crystal & space group & case & theory & remark & result \\
\hline
beta-Si3N4 & P63/m & Sr on Si's site & HSE06 hybrid DFT & this charge state isn't settled & d$_{NN}$(Sr–N) at q = +4 2.40 Å; off-center distance of the Sr dopant, charge state +4 2.57 Å; d$_{NN}$(Sr–N) at q = +3 2.39 Å; off-center distance of the Sr dopant, charge state +3 2.49 Å; d$_{NN}$(Sr–N) at q = -1 2.33 Å; off-center distance of the Sr dopant, charge state -1 2.25 Å \\
wurtzite GaN & P63mc & Sr on Ga's site & DD-RSH-CAM & - & d$_{NN}$(Sr–N) at q = +1 2.27 Å; off-center distance of the Sr dopant, charge state +1 0.18 Å; d$_{NN}$(Sr–N) at q = 0 2.27 Å; off-center distance of the Sr dopant, charge state 0 0.20 Å; d$_{NN}$(Sr–N) at q = -1 2.28 Å; off-center distance of the Sr dopant, charge state -1 0.04 Å \\